Simulation summary

MoPt4 (I4/m), (100) surface plane, 12.4 Å slab by DFT-HSE06 (remark: doubtful: it includes the strain energy of another functional's geometry) -> surface energy 2.63 J/m²
Sn5Se6 (C2/m), (010) surface plane, 18.4 Å slab by DFT-PBEsol -> surface energy 0.51 J/m²
Cs2GeCl5Br (I4mm), (100) surface, 3.7 Å film by DFT-PBEsol -> surface energy 0.12 J/m²
Sc3Rh4Cu (R-3m), (10-10) surface plane, 3.8 Å slab by rev-vdW-DF2 (remark: doubtful: it includes the strain energy of another functional's geometry) -> surface energy 2.07 J/m²
BaSr2Cu (R-3m), (11-20) surface plane, 8.7 Å slab by SevenNet-l3i5 (machine-learned potential) -> surface energy 0.22 J/m²
Ag6Al (C2/m), (001) surface plane, 18.8 Å slab by MACE-MPA-0 (machine-learned potential) -> surface energy 0.88 J/m²
MgPtAgGa (F-43m), (110) surface plane, 4.5 Å slab by DFT-HSE06 (remark: doubtful: it includes the strain energy of another functional's geometry) -> surface energy 0.84 J/m²
TaB2 (I41/amd), (100) surface, 7.9 Å film by DFT-HSE06 (remark: doubtful: it includes the strain energy of another functional's geometry) -> surface energy 2.61 J/m²
InSn2Te3 (P-3m1), (11-20) surface plane, 6.6 Å slab by r²SCAN+SOC (remark: doubtful: it includes the strain energy of another functional's geometry) -> surface energy 0.34 J/m²
Pd2NiAu3Sn6 (C2/m), (110) surface plane, 4.0 Å slab by MACE-MPA-0 (machine-learned potential) -> surface energy 0.62 J/m²
In3P2As (P63mc), (10-10) surface plane, 7.3 Å slab by DFT-HSE06 -> surface energy 0.52 J/m²
SrRhGa3 (I4mm), (100) surface, 13.0 Å film by PET-MAD-S 1.6 (machine-learned potential) -> surface energy 0.94 J/m²